| compound | system | functional | remark | ¹⁷O quadrupole coupling constant (C_Q) [MHz] |
|---|---|---|---|---|
| amorphous multicomponent oxide with In, Ga and Zn cations in a mole ratio of 4:1:1 | O atom (bonded to 2 In and 1 Ga; 1.83 Å from the defect) at interstitial H (charge +1; as a hydroxyl; nearest metals Ga at 2.6 Å, In at 2.6 Å, In at 2.8 Å, In at 3.0 Å and In at 3.3 Å) | LAK on r²SCAN geometries | such values missed their lab check; a learned potential made the glass; the structure isn't a minimum in HSE06; includes a lasting rearrangement of the glass; the sign means little, as η is near 1 | -3.55 |
| amorphous Ga-Zn oxide (Ga:Zn = 1:2) | O atom (bonded to 4 Zn; 3.39 Å from the defect) at an O vacancy with one H 4.0 Å away (charge -1; as H on metal; the missing O was bonded to 1 Ga and 2 Zn; the metals nearest to the vacant site are Zn at 1.4 Å, Zn at 1.7 Å, Ga at 2.1 Å, Ga at 3.1 Å and Zn at 3.2 Å) | HSE06 on r²SCAN geometries | such values missed their lab check; a learned potential made the glass; metals trap two of the electrons, and in HSE06 such forms are almost never as stable as charge +1 | 2.67 |
| non-crystalline In-Zn oxide of metal composition In:Zn = 1:5 | O atom (bonded to 4 Zn; 3.71 Å from the defect) at interstitial H (charge -1; as a hydroxyl; nearest metals Zn at 2.3 Å, Zn at 2.3 Å, Zn at 2.5 Å, Zn at 2.5 Å and In at 2.6 Å) | LAK on r²SCAN geometries | such values missed their lab check; a learned potential made the glass; it may ionize in a larger cell; metals trap two of the electrons, and in HSE06 such forms are almost never as stable as charge +1 | 1.65 |
| non-crystalline In-Ga oxide of metal composition In:Ga = 1:2 | O atom (bonded to 2 In and 2 Ga at 1.90 to 2.29 Å), non-defective cell, melt-quench realization 5 | LAK on r²SCAN geometries | such values missed their lab check; a learned potential made the glass; the sign means little, as η is near 1 | 3.07 |